Formula	Symmetry	System	Theory	Remark	Result
GeSi₄Sn	I4̄m2	neutral Ge-on-Si antisite (next to 2 Ge and 2 Si), 30-atom cell, from the pure elements	PET-MAD-S 1.6 (machine-learned potential)	-	formation energy -0.04 eV
Al₄HfMn₂	I4/mmm	-	r²SCAN	doubtful	volume 15.3 Å³/atom
ordered Hf₀.₅Zr₀.₅S₂	-	neutral S vacancy (next to 1 Hf and 2 Zr) in a sheet, 24-atom cell	r2SCAN+D3(BJ)-ATM	-	work function 4.91 eV
FeRh2In	Fm-3m	(110) surface, 6.5 Å film	HSE	-	density of states within about 0.2 eV of the Fermi level 0.361 states/eV per atom; spin polarisation near the Fermi level -29.31 %; largest spin moment on one atom 3.724 μB
(010)-oriented InScZr₄ surface	Cmmm	7.1 Å film	HISS	-	work function 3.80 eV
MoNi5	Cmmm	(100) surface, 3.6 Å film	r²SCAN	-	work function 4.95 eV
half-Heusler TaCoSn	F-43m	-	r²SCAN	-	hole mass (harmonic mean over directions) 1.201 m_e
S₃Zr₂	R3̄	substitutional Hf on the Zr site (site 2 of 3), 1 in 16	OFR2	doubtful: it includes the strain energy of another functional's geometry	substitution energy 0.16 eV
ordered PdGeSe₀.₂₅S₀.₇₅	P1	-	r²SCAN	-	mean distance from Se to its 4 nearest neighbours 2.506 Å
AlO₄V	Cmcm	-	PBEsol+DMFT	-	largest lasting moment of a d shell in the paramagnet 0.000 μB; largest instantaneous moment of a d shell 1.475 μB
Ti2Ge	I4/mmm	(001) surface, 21.4 Å film	r2SCAN+SOC	-	surface energy 1.63 J/m2
GeY₂	P31m	-	r2SCAN+SOC	-	density of states within about 0.4 eV of the Fermi level 1.089 states/eV per atom
Na2CdPbO4	P2/m	-	MS-B86bl	doubtful	computed widest gap near the Fermi level 0.916 eV
Ag₆O₈SSi	I4₁/amd	substitutional Ru on the Ag site (4-fold site), 1 in 12	r²SCAN	doubtful: the moment doesn't fit the electron count, so bands are partly filled on this k-mesh	net spin moment of the cell 3.675 μB; largest spin moment on one atom 2.719 μB
InAl3P2Sb2	R3m	(11-20) surface, 6.3 Å film	HSE	-	mean distance to the nearest neighbour 2.477 Å; distance between the film's outermost nuclei 4.979 Å; shortest distance between two atoms 2.311 Å
BiSc₂Te	R3m	neutral Te vacancy, 28-atom cell	GGA-PBEsol	-	density of states within about 0.4 eV of the Fermi level 0.691 states/eV per atom